First-principles data

With DFT (PBEsol), we obtain for Ag$_{8}$AuPt$_{2}$(100) surface (C2/m) (21.0-Å-thick slab) a work function of 5.03 eV. Calculations on a neutral missing Ga atom in GaNi$_{4}$Sc (F$\bar{4}$3m) (supercell size: 24 atoms) with SCAN yield a D(E) averaged from about 0.4 eV below to about 0.4 eV above E$_{F}$ of 0.751 states/eV per atom. Calculations on Ga$_{3}$Co$_{4}$Ta(100) surface (I4/mmm) (4.1-Å-thick slab) with hybrid DFT (HSE06) (remark: doubtful: it includes the strain energy of another functional's geometry) yield a γ$_{surf}$ of 1.61 J/m². With DFT (r2SCAN), we obtain for an Au atom occupying a Cd lattice site (site 1 of 2) in Hg$_{2}$CdTe$_{3}$ (Pm) (sublattice concentration 1/4) a lattice parameter a of 7.969 angstrom, a lattice parameter b of 4.614 angstrom, a lattice constant c of 11.38 angstrom, an avg. dopant–NN distance (4 neighbors) of 2.728 angstrom and a lattice volume change on a per-atom basis of -1.656 %.